crystal  space group  case  method  specific surface energy [J/m²]
Ni7In3  C2/m  (010) surface, 3.8 Å film  SevenNet-0 (machine-learned potential)  1.27
YScPd2  Fm-3m  (110) surface, 4.8 Å film  SevenNet-l3i5 (machine-learned potential)  0.59
TiBaO3  C2/m  (001) surface, 18.1 Å film  r2SCAN+D3(BJ)-ATM  0.85
SnSi4C2Ge3  Imm2  (100) surface, 7.0 Å film  DFT (PBEsol)  0.96